Simulation summary

With HSE06 hybrid DFT, we obtain for Eu substituting for Gd in GdNbO4 (C2/c) (1 in 4) (remark: doubtful: it includes the strain energy of another functional's geometry) a substitution energy of 1.43 eV. Calculations on Nb3MoCN2 (100) (Immm) (thickness t = 10.9 Å) with DFT (PBEsol) yield a surface energy of 1.86 J/m². Calculations on V_{S}^0 (5-fold site) in Sr2SiS4 (Ama2) (28-atom supercell, elemental reference states) with r2SCAN meta-GGA yield a formation energy of 3.70 eV. With WC, we obtain for Ag2Cu3 (Fmmm) a density of states within about 0.4 eV of the Fermi level of 0.271 states/eV per atom. Calculations on the (100) surface of UPd2Ge2 (I4/mmm) (4.1 Å film) with DFT (PBEsol) (remark: not the ground state) yield a mean distance to the nearest neighbour of 2.572 Å, a distance between the film's outermost nuclei of 2.732 Å and a shortest distance between two atoms of 2.467 Å. With r2SCAN meta-GGA, we obtain for Ba2AlSiP (010) (P2_1/m) (thickness t = 4.3 Å) an electron affinity of 1.40 eV. With PET-OMAD-S (machine-learned potential), we obtain for Au substituting for Zn in stannite Cu2ZnSiTe4 (I-42m) (1 in 4) a substitution energy of 0.80 eV. With r2SCAN meta-GGA, we obtain for Pt_{Ni} in half-Heusler TiNiSb (1 in every 8 substituted) a substitution energy of -0.45 eV. With r2SCAN meta-GGA, we obtain for Zr2TiRuN4 (010) (P2_1/m) (thickness t = 6.4 Å) a density of states within about 0.2 eV of the Fermi level of 0.286 states/eV per atom. Calculations on Mg2Hf2Ti (I4/mmm) with mBEEF (remark: doubtful: it includes the strain energy of another functional's geometry) yield a formation energy of 0.02 eV per atom. With r2SCAN meta-GGA, we obtain for AgZn2AlSe4 (I-42m) a formation energy of -0.78 eV per atom. With MACE-MPA-0 (machine-learned potential), we obtain for CoPdNi3 (Imm2) a volume of 11.9 Å³ per atom. With r2SCAN meta-GGA, we obtain for Pd3Cu13 (Amm2) a lattice constant a of 7.329 Å, a lattice constant b of 7.188 Å and a lattice constant c of 7.391 Å. Calculations on a neutral Fe vacancy (next to 4 Fe, 6 Ni and 2 Pd) in Fe6PdNi5 (Cmmm) (36-atom cell, from the pure elements) with r2SCAN meta-GGA yield a formation energy of 1.72 eV. With r2SCAN meta-GGA, we obtain for AgCu8In3 (Cm) a lattice constant a of 8.553 Å, a lattice constant b of 4.938 Å and a lattice constant c of 8.658 Å. With SOGGA, we obtain for V_{Si}^0 in a sheet of SiS (silicon(II) sulfide) (48-atom simulation cell) a calculated widest gap near the Fermi level of 0.315 eV and a calculated gap between filled and empty levels of 0.315 eV. With DFT-LDA, we obtain for ordered Sn2.5Si0.5N4 (R-3m) a hole mass (harmonic mean over directions) of 0.799 m_e. Calculations on ZnAl3 (110) (P4/mmm) (thickness t = 10.0 Å) with r2SCAN+D3(BJ)-ATM (remark: doubtful) yield a density of states within about 0.2 eV of the Fermi level of 0.319 states/eV per atom. Calculations on FrAsTeO6 (P312) with r2SCAN+D3(BJ) yield a calculated widest gap near the Fermi level of 3.620 eV and a calculated gap between filled and empty levels of 3.620 eV. With r2SCAN meta-GGA, we obtain for V_{Ti}^0 in TiIrCo2 (P4/mmm) (32-atom simulation cell) a mean outward shift of the defect site's first shell of neighbours of -0.080 Å and a largest shift of a host atom of 0.152 Å. Calculations on a 2D form of NaCN4H3O (Pmma) (1 layer thick) with r2SCAN meta-GGA yield a calculated band gap of 5.58 eV. With r2SCAN+SOC, we obtain for Pd8Cu2In (C2/m) a density of states within about 0.4 eV of the Fermi level of 0.861 states/eV per atom. With r2SCAN meta-GGA, we obtain for Sn_{As} (next to 1 Al and 3 Ga) in InGaAlAs3 (P3m1) (1 in every 12 substituted) a substitution energy of 1.79 eV. With TM, we obtain for Pd2AsSe (P2_1/c) (remark: doubtful: it includes the strain energy of another functional's geometry) a formation energy of -0.30 eV per atom. Calculations on CuBiIn4Se8 (R3m) with optB86b-vdW yield a calculated gap between filled and empty levels of 0.000 eV. Calculations on Ni_{Au} in Ti2VAu (P4/mmm) (1 in every 8 substituted) with SevenNet-0 (machine-learned potential) yield a substitution energy of 0.36 eV. With HSEsol, we obtain for TiWP2 (10-10) (P-3m1) (thickness t = 11.0 Å) (remark: doubtful: it includes the strain energy of another functional's geometry) a surface energy of 1.99 J/m². With HSE06 hybrid DFT, we obtain for Au substituting for Si (site 2 of 2) in alpha-SrSiO3 (C2/c) (1 in 6) a calculated widest gap near the Fermi level of 2.747 eV, a calculated gap between filled and empty levels of 1.922 eV, a net spin moment of the cell of 1 μB and a largest spin moment on one atom of 0.359 μB. With N12, we obtain for Mn2IrRh2PtAlGa (I212121) a density of states within about 0.4 eV of the Fermi level of 0.393 states/eV per atom, a spin polarisation near the Fermi level of 28.54 % and a largest spin moment on one atom of 3.497 μB. Calculations on V_{Nb}^0 (site 2 of 3) in Ta2Nb3C2N3 (P3m1) (40-atom supercell, elemental reference states) with r2SCAN-L (remark: doubtful: it includes the strain energy of another functional's geometry) yield a formation energy of 3.77 eV. Calculations on W4Mo3 (C2/m) with EAM (force field) yield a shear modulus (Hill average) of 142.7 GPa, a Young's modulus (Hill average) of 368.2 GPa, a Poisson's ratio (Hill average) of 0.290, a longitudinal speed of sound in a polycrystal of 5.617 km/s, a transverse speed of sound in a polycrystal of 3.054 km/s and an elastic Debye temperature of 403.7 K. With r2SCAN+rVV10, we obtain for the (001) surface of TlPO3 (P21/c) (18.1 Å film) a calculated smallest direct gap of 4.502 eV.